First-principles data

ωB97X-D3(BJ) gives gaseous Zn(CH2tBu)Cl⁻ (doublet, anion of: chloro(neopentyl)zinc) a distance from central Zn to ligand C of 2.047 Å, a Zn–Cl distance of 2.321 Å and a bond angle ∠(C–Zn–Cl) of 121 °.

PBE0-D3(BJ) predicts that gaseous ZnMe(NHMe) has a d(Zn-C), centre to ligand of 1.910 Å, a d(Zn-N), centre to ligand of 1.801 Å, an intrinsic atomic orbital partial charge on the central zinc of 1.25 e and a QTAIM charge on the central Zn of 0.93 e.

ωB97X-D3(BJ) gives the transition state of the gas-phase ligand exchange Si(CH3)3(N(CH3)2) + Zn(C2H5)2 → Si(CH2CH3)(CH3)2(N(CH3)2) + Zn(C2H5)(CH3) (on the singlet surface) a r(Zn–C) for the bond being formed of 2.45 Å and a Mayer bond order of the forming Zn-C bond of 0.21.

PBE0-D3(BJ) predicts that gaseous ZnMe(GeH3) has a d(Zn-C), centre to ligand of 1.935 Å, a d(Zn-Ge), centre to ligand of 2.377 Å, an intrinsic atomic orbital partial charge on the central zinc of 1.08 e and a QTAIM charge on the central Zn of 0.61 e.

ωB97X-D3(BJ) predicts that gaseous ZnMe(OtBu) (name: (tert-butoxo)(methyl)zinc) has a distance from central Zn to ligand C of 1.926 Å, a Zn–O distance of 1.781 Å and a bond angle ∠(C–Zn–O) of 176 °.

PBE0-D3(BJ) predicts that gaseous ZnEt2(NH2Me) has a d(Zn-C), centre to ligand of 1.970 Å, a d(Zn-N), centre to ligand of 2.311 Å, an intrinsic atomic orbital partial charge on the central zinc of 1.21 e and a QTAIM charge on the central Zn of 0.85 e.

ωB97X-D3(BJ) predicts that gaseous ZnCpCl (name: chloro(cyclopentadienyl)zinc) has a distance from central Zn to ligand C of 2.230 Å, a Zn–Cl distance of 2.117 Å and a Cl–Zn–Cp(centroid) of 180 °.

PBE0-D3(BJ) gives gaseous ZnMe(OH) a d(Zn-C), centre to ligand of 1.905 Å, a d(Zn-O), centre to ligand of 1.769 Å, an intrinsic atomic orbital partial charge on the central zinc of 1.28 e and a QTAIM charge on the central Zn of 0.99 e.

PBE0-D3(BJ) predicts that gaseous Zn(iPr)2 has a d(Zn-C), centre to ligand of 1.955 Å, an intrinsic atomic orbital partial charge on the central zinc of 1.12 e and a QTAIM charge on the central Zn of 0.79 e.

ωB97X-D3(BJ) predicts that gaseous ZnEt(nPr) (name: ethyl(propyl)zinc) has a distance from central Zn to ligand C of 1.957 Å and a bond angle ∠(C–Zn–C) of 178 °.